DFT results

derived from a calculation of effective masses (r²SCAN on HSE06+D3's structure, without spin-orbit coupling) run on GaSiSe (space group R-3m) finished: r2SCAN hole effective mass averaged in the layer plane = 1.04 m_e
derived from a calculation of effective masses (r²SCAN on HSE06+D3's structure, without spin-orbit coupling) run on MoTeBr (space group P-1, No. 2) finished: r2SCAN hole effective mass averaged in the layer plane = 1.21 m_e
derived from a calculation of effective masses (r²SCAN on HSE06+D3's structure, without spin-orbit coupling) run on MgGeSb2I4 (space group P3m1, No. 156) finished: r2SCAN hole effective mass averaged in the layer plane = 1.00 m_e
derived from a calculation of effective masses (r²SCAN on HSE06+D3's structure, without spin-orbit coupling) run on HfGeTe4 (space group Cmc21) finished: r2SCAN hole effective mass averaged in the layer plane = 0.46 m_e
derived from a calculation of effective masses (r²SCAN on HSE06+D3's structure, without spin-orbit coupling) run on SiAsH (space group P2_1/m, No. 11) finished: r2SCAN hole effective mass averaged in the layer plane = 0.40 m_e
derived from a calculation of effective masses (r²SCAN on HSE06+D3's structure, without spin-orbit coupling) run on ScAlSe3 (space group Ama2, No. 40) finished: r2SCAN hole effective mass averaged in the layer plane = 0.39 m_e
derived from a calculation of effective masses (r²SCAN on HSE06+D3's structure, without spin-orbit coupling) run on bismuth sulfoiodide (BiSI) (space group Pmmn, No. 59) finished: r2SCAN hole effective mass averaged in the layer plane = 0.40 m_e
derived from a calculation of effective masses (r²SCAN on HSE06+D3's structure, without spin-orbit coupling) run on CaSnI4 (space group Pmm2, No. 25) finished: r2SCAN hole effective mass averaged in the layer plane = 0.49 m_e
derived from a calculation of effective masses (r²SCAN on HSE06+D3's structure, without spin-orbit coupling) run on AgSbI4 (space group C2/m, No. 12) finished: r2SCAN hole effective mass averaged in the layer plane = 0.92 m_e
derived from a calculation of effective masses (r²SCAN on HSE06+D3's structure, without spin-orbit coupling) run on Bi2S2IBr (space group P2/c) finished: r2SCAN hole effective mass averaged in the layer plane = 0.71 m_e
derived from a calculation of effective masses (r²SCAN on HSE06+D3's structure, without spin-orbit coupling) run on Si4CH3Br (space group P3, No. 143) finished: r2SCAN hole effective mass averaged in the layer plane = 0.47 m_e